1. HfZrO4 [Pc], La on Zr's site next to interstitial H, polar orthorhombic phase, Hf and Zr in alternate (001) planes, charge -2, C1 symmetry: PBEsol at r2SCAN's lattice length of the H–Hf bond at the defect center in a supercell of 96 lattice sites with single-k-point sampling 2.057 Å